compound; symmetry; case; functional; remark; defect formation enthalpy ΔHf [eV]
In₂AuBaSi; I4mm; neutral Si-on-Au antisite (SiAu), 25-atom cell, from the pure elements; SOGGA; doubtful: it includes the strain energy of another functional's geometry; 1.18
MoWS₃Se; -; neutral vacancy on the Se sublattice (VSe) in a sheet, 36-atom cell, from the pure elements; r2SCAN; -; 2.64
ZnMgO₂; P4̄2₁m; neutral vacancy on the O sublattice (VO) (next to 1 Mg and 3 Zn), 32-atom cell, from the pure elements; r2SCAN; -; 4.64
Ru₂La₂GeSi; P4mm; neutral Ru self-interstitial (Ruᵢ), 24-atom cell, from the pure elements; TPSS; doubtful: it includes the strain energy of another functional's geometry; 1.48
SnCd₂Pb₄Te₇; Cm; neutral Cd-on-Pb antisite (CdPb) (site 2 of 4), 42-atom cell, from the pure elements; HSE06; doubtful: it includes the strain energy of another functional's geometry; 0.19
AlZn₂Ba; R3̄m; neutral Zn-on-Al antisite (ZnAl), 32-atom cell, from the pure elements; MACE-MPA-0 (machine-learned potential); -; -0.01
Ga₃Ta₂Hf₃; P3̄1m; neutral vacancy on the Ga sublattice (VGa), 48-atom cell, from the pure elements; PBEsol; -; 3.67
Sn₄AlAg₃Ca₂; P4̄m2; neutral Ag self-interstitial (Agᵢ), 30-atom cell, from the pure elements; LDA; doubtful: it includes the strain energy of another functional's geometry; 0.94
CuI3; P-1; neutral I-on-Cu antisite, 32-atom cell, Cu-rich; MACE-MPA-0 (machine-learned potential); -; 0.74
NiWTi₂; Fm3̄m; neutral Ti-on-Ni antisite (TiNi), 32-atom cell, from the pure elements; HSE06; doubtful: it includes the strain energy of another functional's geometry; 0.66
CsRbMg2Bi2; P4mm; neutral Bi vacancy (site 2 of 2), 48-atom cell, from the pure elements; WC; doubtful: it includes the strain energy of another functional's geometry; 3.15
NbGeAs; P4/nmm; neutral Ge self-interstitial (Geᵢ), 24-atom cell, from the pure elements; r2SCAN; -; 5.76
SnSi₂; Pm; neutral vacancy on the Sn sublattice (VSn) (site 1 of 4), 24-atom cell, Sn-rich; HSE06; doubtful: it includes the strain energy of another functional's geometry; 2.47
Ti₂Hf₃N₅; I4/mmm; neutral vacancy on the Hf sublattice (VHf) (site 2 of 2), 50-atom cell, from the pure elements; HSE06; doubtful: it includes the strain energy of another functional's geometry; 1.77
Hg₂CdS₃; C2; neutral Cu interstitial defect (Cuᵢ), 24-atom cell, from the pure elements; HSE06+D3(BJ); doubtful: it includes the strain energy of another functional's geometry; 1.47
Hg₆CdBeSe₈; P4̄2m; neutral vacancy on the Hg sublattice (VHg) (site 3 of 3), 32-atom cell, from the pure elements; PBEsol; -; 1.86
Zr₃HfP₄; Pm3̄m; neutral P-on-Hf antisite (PHf), 32-atom cell, from the pure elements; HSE06; doubtful: it includes the strain energy of another functional's geometry; 4.41
Mg4CdZnSe6; P2/m; neutral Mg vacancy (site 1 of 2), 24-atom cell, from the pure elements; r2SCAN+SOC; doubtful: it includes the strain energy of another functional's geometry; 4.26
Ag₂Mg₄Ca; P4₂/mnm; neutral vacancy on the Mg sublattice (VMg), 28-atom cell, from the pure elements; optPBE-vdW; doubtful: it includes the strain energy of another functional's geometry; 1.01
SiGe; R3m; neutral Si-on-Ge antisite (SiGe) (site 4 of 8), 48-atom cell, Si-rich; r2SCAN; -; 0.01
Cu₂NiBa; R3m; neutral vacancy on the Ni sublattice (VNi), 32-atom cell, from the pure elements; SOGGA; doubtful: it includes the strain energy of another functional's geometry; 0.74
Ca₄PAsBr₂; P2/m; neutral Br-on-P antisite (BrP), 32-atom cell, from the pure elements; PBEsol; -; 0.40
Al₆PAs₅; C2; neutral vacancy on the As sublattice (VAs) (site 3 of 3), 48-atom cell, from the pure elements; LDA; doubtful: it includes the strain energy of another functional's geometry; 4.14
NiBa₃Sb₂O₉; P3̄m1; neutral vacancy on the Sb sublattice (VSb), 30-atom cell, from the pure elements; PBEsol; doubtful; 6.94
Ta₂CN; P3̄m1; neutral vacancy on the C sublattice (VC), 32-atom cell, from the pure elements; r2SCAN; -; 1.70
Zn₃HgCd₂Se₆; P3m1; neutral O interstitial defect (Oᵢ), 36-atom cell, from the pure elements; HSE06; doubtful: it includes the strain energy of another functional's geometry; 0.01
In₂Cu₂PdPtZr₂; P4̄m2; neutral vacancy on the In sublattice (VIn), 32-atom cell, from the pure elements; HSE06; doubtful: it includes the strain energy of another functional's geometry; 2.23
BiSn₂Pd₉; P4/mmm; neutral vacancy on the Sn sublattice (VSn), 24-atom cell, from the pure elements; r2SCAN; -; 3.09
In₄SnMgSe₈; R3m; neutral vacancy on the In sublattice (VIn) (4-fold site), 28-atom cell, from the pure elements; optB88-vdW; doubtful: it includes the strain energy of another functional's geometry; 0.27
AlGa₄InSb₆; Cm; neutral vacancy on the Sb sublattice (VSb) (site 1 of 4), 36-atom cell, from the pure elements; rev-vdW-DF2; doubtful: it includes the strain energy of another functional's geometry; 1.74
Al₃B₃N₅P; Cm; neutral Al-on-B antisite (AlB) (next to 3 N), 36-atom cell, from the pure elements; rev-vdW-DF2; doubtful: the cells may differ in a second way, such as a distortion that only some of them made, so their differences needn't come from the stated change; -2.35
Ga₄CuRh₃Sr₂; P4̄m2; neutral Ga-on-Rh antisite (GaRh) (5-fold site), 30-atom cell, from the pure elements; PBEsol; -; 0.65